Computed values

slab of Ta-terminated rocksalt TaN(111) (3 atomic layers) sandwiched between two C11b MoSi2(110) electrodes, stack listed bottom to top, 3:7:3 surface unit cells, maximum strain 3.3%, twist between close-packed rows of successive crystals 19° then 19° / PBEsol + Landauer transport (remark: the same calculation in r2SCAN missed its lab check on sharp joins of pure metals; an idealized interface; sensitive to the cell, as the crystal has few channels) / specific resistance (resistance × area): 16.0 fΩ m² / average probability of electron reflection: 66.4 % / conductance per area from the Landauer formula: 0.04161 ×10¹⁵ S/m²